{"compound": "θ-CuAl2(001) slab with one Ga atom substituted at the Cu site 3.5 Å below its Al-terminated surface", "method": "r2SCAN+rVV10 on rescaled rev-vdW-DF2 geometries", "remark": "the same calculation in rev-vdW-DF2 missed its lab check on pure metals", "formation energy of substitutional Ga at the Cu site relative to GaH3(g) − 3/2 H2(g) and Cu(s) [eV]": -0.63}
{"compound": "Ti in place of one Si atom in the top plane of the Si-terminated hexagonal MoSi2(10-11) surface", "method": "rev-vdW-DF2", "remark": "this method missed its lab check on pure metals", "energy to replace one silicon atom with titanium using the elemental solids as reservoirs [eV]": 0.01, "segregation energy relative to the equivalent site 4.5 Å below the surface (negative if this site is favored) [eV]": -0.48}
{"compound": "Ni in place of one Mo atom 2.1 Å below the Mo(110) surface", "method": "r2SCAN+rVV10 on rescaled rev-vdW-DF2 geometries", "remark": "the same calculation in rev-vdW-DF2 missed its lab check on pure metals", "energy of substituting an atom from ferromagnetic solid nickel for molybdenum, with the removed atom going to solid molybdenum [eV]": 0.93, "segregation energy relative to the equivalent site 4.4 Å below the surface (negative if this site is favored) [eV]": -0.07}
{"compound": "Ir(100) slab with a single Br-for-Ir substitution at 1.8 Å depth", "system": "relaxed Br position: off-site", "method": "BEEF-vdW on rescaled rev-vdW-DF2 geometries", "remark": "the same calculation in rev-vdW-DF2 missed its lab check on pure metals; the real surface reconstructs, unlike this one; metastable, as the impurity lies over 1 eV lower away from the site", "energy to replace one iridium atom with bromine, referred to gaseous HBr less half a molecule of H2 and to solid iridium [eV]": 4.05, "segregation energy relative to the equivalent site 3.8 Å below the surface (negative if this site is favored) [eV]": -0.87}
{"compound": "Ni(111) (FM state) with As on one Ni site 4.0 Å deep", "method": "RPBE on rescaled rev-vdW-DF2 geometries", "remark": "the same calculation in rev-vdW-DF2 missed its lab check on pure metals", "E_f(As_Ni) vs. AsH3(g) − 3/2 H2(g) and FM solid Ni [eV]": -0.74}
{"compound": "Hf in place of one Ni atom 0.2 Å below the Al/Ni-terminated NiAl(110) surface", "method": "BEEF-vdW on rescaled rev-vdW-DF2 geometries", "remark": "the same calculation in rev-vdW-DF2 missed its lab check on pure metals; run without spin, though it may be magnetic", "substitution energy of Hf for Ni relative to solid Hf and ferromagnetic bulk Ni [eV]": 1.36, "segregation energy relative to the equivalent site 4.2 Å below the surface (negative if this site is favored) [eV]": -1.06}
{"compound": "Ru in place of one Si atom 3.1 Å below the Si-terminated C54-TiSi2(111) surface", "system": "axes a < b < c", "method": "BEEF-vdW on rescaled rev-vdW-DF2 geometries", "remark": "the same calculation in rev-vdW-DF2 missed its lab check on pure metals; the clean surface is partly reconstructed", "energy to replace one silicon atom with ruthenium using the elemental solids as reservoirs [eV]": 0.63, "segregation energy relative to the equivalent site 4.4 Å below the surface (negative if this site is favored) [eV]": -0.41}
{"compound": "O_Ir defect 0.8 Å beneath the Si-terminated (011) surface of IrSi", "system": "c > a > b cell setting, O does not stay on the site when relaxed", "method": "r2SCAN+rVV10 on rescaled rev-vdW-DF2 geometries", "remark": "the same calculation in rev-vdW-DF2 missed its lab check on pure metals", "ΔE for host + H2O(g) → host with O replacing one Ir + H2(g) + Ir(s) [eV]": 0.93, "segregation energy relative to the equivalent site 3.5 Å below the surface (negative if this site is favored) [eV]": -1.03}